Simulation summary

crystal & space group & system & functional & remark & result \\
\hline
interstitial S inside the layer in free-standing monolayer GaS & - & - & rev-vdW-DF2 & its spin or shape changed in this method; not checked against measurements & formation enthalpy of the neutral defect relative to α-S 0.29 eV; E_form of the neutral defect, Ga-rich 1.57 eV; E_form of the neutral defect, S-rich 0.29 eV \\
InGaZnO4 (amorphous) & - & O atom (bonded to 1 In, 1 Ga and 2 Zn; 3.27 Å from the defect) at an O vacancy holding one H (charge -1; as H on metal; the missing O was bonded to 1 In, 1 Ga and 2 Zn; nearest metals Zn at 1.9 Å, Zn at 2.1 Å, In at 2.7 Å, Ga at 2.7 Å and Zn at 3.1 Å) & LAK on r2SCAN geometries & such values missed their lab check; a learned potential made the glass; metals trap two of the electrons, and in HSE06 such forms are almost never as stable as charge +1 & ¹⁷O quadrupole coupling constant (C_Q) 2.05 MHz \\
amorphous In-Ga-Zn oxide (In:Ga:Zn = 2:1:1) & - & O atom (bonded to 2 In, 1 Ga and 1 Zn; 3.95 Å from the defect) at interstitial H (charge -1; as a hydroxyl; nearest metals Zn at 2.4 Å, Ga at 2.9 Å, In at 2.9 Å, In at 2.9 Å and In at 3.0 Å) & r²SCAN & not checked against measurements; a learned potential made the glass; it may ionize in a larger cell; metals trap two of the electrons, and in HSE06 such forms are almost never as stable as charge +1; without the cell's charged background, about 0.2 eV higher per unit of positive charge; with the core hole its sign may differ & ΔEB(O 1s, initial state) with respect to the pristine-film O average -0.11 eV; initial-state contribution to the O 1s binding energy shift, referenced to the same atom with no defect present -0.07 eV \\
zinc-blende AlP & F-43m & C on Al's site, charge +1, no free-carrier scattering, 1e20 defects/cm³, 300 K, relaxation-time approximation & PBEsol (partly with r2SCAN force constants) + T-matrix and Boltzmann transport & the same calculation in r2SCAN missed its lab check on dopants that give free carriers; the defect's scattering is probably a little low & upper cutoff frequency for 50% of the cumulative phonon thermal conductivity 2.1 THz; phonon MFP Λ at κ_cum/κL = 50% 440 nm \\
the reaction CH2CNCH2* → CH2N* + CH2C* on Al-terminated θ-CuAl2(001) & - & - & harmonic transition-state theory on optB88-vdW//rev-vdW-DF2 & the same calculation in rev-vdW-DF2 missed its lab check on barriers; the surface itself rearranges; the barrier may be too low, as DFT didn't follow the whole path & log10 of the rate constant of the forward reaction in s⁻¹ at 200 °C 1.7; log10 of the rate constant of the forward reaction in s⁻¹ at 300 °C 4.0; log10 of the rate constant of the forward reaction in s⁻¹ at 400 °C 5.6 \\
a-In-Zn-O (In:Zn = 1:1) containing an H_i defect & - & 162-atom supercell, sample 4, EF at the CBM, referenced to ½H2 & HSE & a learned potential made the glass; not checked against measurements & lowest formation energy over sites at charge -1, considering only hydride configurations at -1 0.87 eV \\
Fe grown pseudomorphically on Rh(100) & - & - & GGA-PBEsol & the same calculation in r2SCAN+rVV10 missed its lab check on wetting & energy cost per film atom of growing monolayer 1 from strain-free bulk metal (negative when wetting is favoured) 0.12 eV; per-atom energy of added monolayer 2 with the unstrained bulk metal as zero 0.09 eV; per-atom energy of added monolayer 3 with the unstrained bulk metal as zero 0.02 eV; surface energy change Δγ at 1 ML, with the film metal referenced to its bulk 0.26 J m⁻²; Eb per atom at 1 ML vs. free atoms (positive = bound) 5.54 eV; energy cost per atom of placing the first monolayer in the second layer, with the substrate's top layer above it -0.26 eV \\
reaction BH3* + Cl* → BH2* + HCl* on the Rh(111) surface & - & - & rev-vdW-DF2 & not checked against measurements & surface reaction energy ΔE, each adsorbate in its own cell 1.40 eV \\
ZrF4 + SiH2 → Zr(SiH2F)F3 (insertion, gas phase) & - & - & transition-state theory with Eckart tunneling on ωB97M-V//ωB97X-D3(BJ) & this method missed its lab check on rates; in ωB97M-V at 300 °C it's limited by collisions, so only an upper bound; overstated, as the saddle lies below the reactants; may be far slower at low pressure & log10(k∞/k_coll) at 100 °C 0.0; log10(k∞/k_coll) at 200 °C 0.0; log10(k∞/k_coll) at 300 °C 0.0; log10(k∞/k_coll) at 400 °C 0.0 \\
MoF3 on β-Mo2N(001) with both Mo and N atoms in the terminating layer & - & - & rev-vdW-DF2 & - & nearest-neighbor distance from adsorbate Mo to surface Mo 2.62 Å; smallest bond length between F of the adsorbate and Mo of the surface 2.08 Å; maximum Mo-F bond length within the adsorbate 2.02 Å \\
gas-phase dissociative electron attachment e⁻ + MeN=CH2 → CH3NCH + H⁻ & - & parent molecule: N-methylmethanimine & B2GP-PLYP-D3(BJ)//ωB97X-D3(BJ) & not checked against measurements & Eth (thermochemical, 0 K) 3.50 eV \\
CuLi2As & No. 194 & r2SCAN lattice parameters and atomic positions & LAK + Boltzmann transport with a constant mean free path & the same calculation in r2SCAN missed its lab check; so anisotropic that a polycrystal's value can lie far from the mean & ordinary RH at 295 K (H ∥ a, low-field limit, negative if electron-like) -41.6 ×10⁻¹⁰ m³/C; ordinary weak-field Hall coefficient at 295 K with the field along the c axis (negative for electron-like carriers) 70.7 ×10⁻¹⁰ m³/C; ordinary Hall effect (OHE) coefficient averaged over orientations at 295 K (weak field, negative for electrons) -4.19 ×10⁻¹⁰ m³/C \\
amorphous In-Ga-Zn oxide (In:Ga:Zn = 2:1:2) & - & In atom (neighbours O at 2.06, 2.16, 2.17, 2.26, 2.32 and 2.55 Å; nearest metal Zn at 3.23 Å; 5.55 Å from the defect) at an O vacancy (charge +1; the missing O was bonded to 1 In, 1 Ga and 1 Zn; nearest metals In at 2.1 Å, Zn at 2.2 Å, Ga at 2.5 Å, Zn at 3.4 Å and Zn at 3.5 Å) & HSE06 on r2SCAN geometries & a learned potential made the glass; it may ionize in a larger cell; this form is never the stable one in HSE06 & local s spin magnetization inside the PAW sphere 0.004 electrons; p-electron spin moment of the atom within its PAW sphere 0.001 electrons; nd↑ − nd↓ in the atom's PAW sphere 0.001 electrons \\
SiO(ads) → O(ads) + Si(ads) on Mo(110) with 10.7 O atoms per nm² preadsorbed & - & in-plane cell area 1.12 nm² & RPBE//rev-vdW-DF2 & not checked against measurements; the layer has a lower arrangement that the search missed & surface reaction energy ΔE, each adsorbate in its own cell -0.38 eV \\
Ru(0001), with a full layer of H in fcc hollows & - & N atom (in C10H31N5Ta, which has no bond to the surface; bonded to 2 C and Ta; N-C 1.45 Å, N-Ta 1.99 Å; one of 3 alike) of reacted Ta(NMe2)5 (turned into C10H31N5Ta (with H from the slab, with no bond to the surface)), coverage 0.99 per nm² & r2SCAN on r2SCAN+rVV10 geometries & other products may be lower & Bader charge on N in the ground state -1.28 e; peak-to-peak variation of the initial-state nitrogen 1s shift among like atoms 0.27 eV \\
gaseous In(O2CH) & - & name: (formato)indium & ωB97M-V//ωB97X-D3(BJ) & - & E(cation//cation) − E(cation//neutral) -0.18 eV; ΔE_relax (anion, neutral geometry → anion geometry) -0.06 eV \\